Formula	Space group	System	Functional	Remark	Surface energy [J/m²]
CoAg	#187	(11-20) facet, slab thickness = 6.8 Å	EAM (force field)	-	1.29
TiRuO4	#65	(010) facet, slab thickness = 10.0 Å	r2SCAN	doubtful: it includes the strain energy of another functional's geometry	0.74